First-principles data

compound  symmetry  case  theory  remark  result
tetragonal CrCoPt2  P4/mmm  Co-site Ir, substituted fraction x = 1/8  PBEsol+DMFT  -  largest lasting magnetic moment of any d shell in the paramagnetic regime 3.187 μ_B; largest instantaneous d-shell moment m_inst 3.534 μ_B
orthorhombic CaPd3Au  Imma  neutral Au self-interstitial, 30-atom simulation cell  r2SCAN  -  displacement d_max of the most displaced host atom 1.730 Å
rhombohedral ordered Hg0.25Zn0.75Se0.5Te0.5  R3m  -  PBEsol  -  polycrystalline shear modulus in the Voigt-Reuss-Hill approximation 20.42 GPa; polycrystalline Young's modulus (Hill) 54.17 GPa; single-crystal elastic constant C11 80.87 GPa; single-crystal elastic constant C12 36.18 GPa; single-crystal elastic constant C13 34.27 GPa
monoclinic Mg2NiBr6  C2/m  Br-site Cl (next to 2 Mg and 1 Ni), substituted fraction x = 1/18  r2SCAN  -  calculated largest energy gap near the Fermi level 2.378 eV; calculated E_LUMO − E_HOMO 2.006 eV
rhombohedral ZnIrF6  R-3  Ir-site Nb, substituted fraction x = 1/4  r2SCAN+rVV10  -  calculated largest energy gap near the Fermi level 1.324 eV; calculated E_LUMO − E_HOMO 0.000 eV
(100) orthorhombic Rb2AgVSe4 surface  Fddd  5.9 Å slab  HISS  -  E_vac − E_CBM 3.05 eV
(010) orthorhombic Co4Ni surface  Immm  7.0 Å slab  TM  doubtful: it includes the strain energy of another functional's geometry  specific surface energy 3.05 J m⁻²
SrS2  C2/c  (010) surface, 11.2 Å film  optB88-vdW  -  E_vac − E_CBM 2.92 eV